Simulation summary

crystal; space group; functional; remark; energy relative to the I4/m order [meV/atom]
NbScSr2O6; P4/mcc, #124; DFT (r2SCAN); -; 22.53
TaCrSr2O6; P4/mcc, #124; hybrid DFT (HSE06); "not the ground state; doubtful: it includes the strain energy of another functional's geometry"; 36.08
LaNaK2F6; P4/mbm, #127; vdW-DF-cx; doubtful: it includes the strain energy of another functional's geometry; 40.40
Sr2TiPtO6; P4/mcc; optB88-vdW; doubtful: it includes the strain energy of another functional's geometry; 34.05